Calculated properties

| Formula | Space group | Case | Theory | Remark | Result |
|---|---|---|---|---|---|
| MgRh3B | Pm-3m, no. 221 | - | r2SCAN | - | density of states within about 0.4 eV of the Fermi level 0.734 states/eV per atom |
| NbMoW2 | Imm2, no. 44 | - | OFR2 | - | volume 16.1 Å³ per atom |
| Li4NpO5 | I4/m, no. 87 | neutral vacant O site (Va_O) (next to 4 Li and 2 Np), 30-atom host supercell | PBEsol | - | mean outward shift of the defect site's first shell of neighbours 0.121 Å; largest shift of a host atom 0.200 Å |
| Na2ScSbS4 | P2/m, no. 10 | - | WC | - | volume 21.1 Å³ per atom |
| Rh2NiPtGe2 | P-4m2, no. 115 | - | HSE06 | - | volume 15.0 Å³ per atom |
| HfAuCuZn(110) surface | F-43m, no. 216 | 8.9 Å slab | MVS | - | density of states within about 0.2 eV of the Fermi level 0.511 states/eV per atom |
| Ba3Au2In7 | R-3m, no. 166 | - | PET-OMat-S (machine-learned potential) | - | volume 29.2 Å³ per atom |
| Sr2LuBiO6 | C2/m, no. 12 | Lu-site Cd (Cd_Lu), on 1 of 4 sublattice sites | r2SCAN | - | net spin moment of the cell 0.976 μB; largest spin moment on one atom 0.109 μB |
| Ta8Rh | - | (110) film, about 14 Å thick, with V for the outermost Ta | r2SCAN | - | net magnetic moment 0.52 μB per atom |
| Au2AgZn(11-20) surface | R-3m, no. 166 | 8.6 Å slab | r²SCAN+SOC | doubtful: it includes the strain energy of another functional's geometry | surface energy 1.02 J/m² |
| NaInP | C2/m, no. 12 | neutral vacant Na site (Va_Na), vs. pure elements, 36 atoms/cell | r²SCAN+rVV10 | - | formation energy 1.62 eV |
| PdPtSn | P-62m | Zn substituting for Sn (next to 6 Pd and 3 Pt), 1 in 9 | r2SCAN | - | substitution energy 0.43 eV |
| Rb4CuSi2O7 | P-1, no. 2 | neutral vacant O site (Va_O) (site 4 of 4), vs. pure elements, 28 atoms/cell | MACE-MPA-0+D3(BJ) (machine-learned potential) | - | formation energy 4.88 eV |
| Ta3Al2C(001) surface | P4132, no. 213 | 8.8 Å slab | r2SCAN | - | mean distance to the nearest neighbour 2.280 Å; distance between the film's outermost nuclei 7.929 Å; shortest distance between two atoms 1.987 Å |
| α-titanium(III) chloride | - | atomically thin sheet, 2L | r²SCAN+D3(BJ) | doubtful: the cells may be in different spin or electronic states, so their differences needn't come from the stated change | mean distance to the nearest neighbour 2.417 Å |
| PdTl2Br2Cl4 | I4/mmm | - | PET-MAD-S 1.6 (machine-learned potential) | - | shear modulus (Hill average) 8.69 GPa; Young's modulus (Hill average) 22.40 GPa; elastic constant C11 28.66 GPa; elastic constant C12 8.48 GPa; elastic constant C13 14.61 GPa; elastic constant C33 27.02 GPa |